{"formula": "gaseous [MoBr4]2", "xc": "r2SCAN-D4//PBE0-D3(BJ)", "remark": "a ground state's spin is unsure", "energy of the broken-symmetry singlet relative to the quintet [kJ/mol]": 2.5}